First-principles data

B2 HfRu (Pm-3m) by r2SCAN meta-GGA -> absorption cross section per unit volume of a small sphere in water from 400 to 700 nm 11 μm²/μm³, absorption cross section per unit volume of a small sphere in water from 700 to 1350 nm 4.6 μm²/μm³
orthorhombic SrCu5Ga2 (#71) by r2SCAN meta-GGA -> absorption cross section per unit volume of a small sphere in water from 400 to 700 nm 27 μm²/μm³, absorption cross section per unit volume of a small sphere in water from 700 to 1350 nm 2.7 μm²/μm³
hexagonal Tb3Ni13B2 (#191) by r2SCAN meta-GGA -> absorption cross section per unit volume of a small sphere in water from 400 to 700 nm 16 μm²/μm³, absorption cross section per unit volume of a small sphere in water from 700 to 1350 nm 4.1 μm²/μm³
orthorhombic Sr2Zn3Si (#69) by r2SCAN meta-GGA -> absorption cross section per unit volume of a small sphere in water from 400 to 700 nm 32 μm²/μm³, absorption cross section per unit volume of a small sphere in water from 700 to 1350 nm 5.7 μm²/μm³
orthorhombic Y3ScAu2 (#26) by r2SCAN meta-GGA -> absorption cross section per unit volume of a small sphere in water from 400 to 700 nm 20 μm²/μm³, absorption cross section per unit volume of a small sphere in water from 700 to 1350 nm 5.7 μm²/μm³
tetragonal Zr8Ag (#139) by r2SCAN meta-GGA -> absorption cross section per unit volume of a small sphere in water from 400 to 700 nm 17 μm²/μm³, absorption cross section per unit volume of a small sphere in water from 700 to 1350 nm 4.4 μm²/μm³
BaPt3In4 (R-3m) by r2SCAN meta-GGA -> absorption cross section per unit volume of a small sphere in water from 400 to 700 nm 23 μm²/μm³, absorption cross section per unit volume of a small sphere in water from 700 to 1350 nm 4.5 μm²/μm³
cubic Y3Ru4Ga4 (#217) by r2SCAN meta-GGA -> absorption cross section per unit volume of a small sphere in water from 400 to 700 nm 15 μm²/μm³, absorption cross section per unit volume of a small sphere in water from 700 to 1350 nm 5.7 μm²/μm³
triclinic Ca2C2I (#2) by r2SCAN meta-GGA -> absorption cross section per unit volume of a small sphere in water from 400 to 700 nm 9.1 μm²/μm³, absorption cross section per unit volume of a small sphere in water from 700 to 1350 nm 16 μm²/μm³
orthorhombic Ir3Ga (#44) by r2SCAN meta-GGA -> absorption cross section per unit volume of a small sphere in water from 400 to 700 nm 9.5 μm²/μm³, absorption cross section per unit volume of a small sphere in water from 700 to 1350 nm 3.4 μm²/μm³
rhombohedral Y8CAs3Te3 (#166) by r2SCAN+rVV10 -> absorption cross section per unit volume of a small sphere in water from 400 to 700 nm 12 μm²/μm³, absorption cross section per unit volume of a small sphere in water from 700 to 1350 nm 13 μm²/μm³
tetragonal Ba2Ag3ZnGa4 (#115) by r2SCAN meta-GGA -> absorption cross section per unit volume of a small sphere in water from 400 to 700 nm 26 μm²/μm³, absorption cross section per unit volume of a small sphere in water from 700 to 1350 nm 4.7 μm²/μm³
Sr3Ir8B6 (Fmmm) by r2SCAN meta-GGA -> absorption cross section per unit volume of a small sphere in water from 400 to 700 nm 14 μm²/μm³, absorption cross section per unit volume of a small sphere in water from 700 to 1350 nm 5.1 μm²/μm³
Si2Se (Cmcm) by r2SCAN+rVV10 -> absorption cross section per unit volume of a small sphere in water from 400 to 700 nm 3.2 μm²/μm³, absorption cross section per unit volume of a small sphere in water from 700 to 1350 nm 0.46 μm²/μm³
orthorhombic La2ZnGe3 (#69) by r2SCAN meta-GGA -> absorption cross section per unit volume of a small sphere in water from 400 to 700 nm 17 μm²/μm³, absorption cross section per unit volume of a small sphere in water from 700 to 1350 nm 5.7 μm²/μm³
tetragonal WRu3 (#139) by r2SCAN meta-GGA -> absorption cross section per unit volume of a small sphere in water from 400 to 700 nm 8.5 μm²/μm³, absorption cross section per unit volume of a small sphere in water from 700 to 1350 nm 2.3 μm²/μm³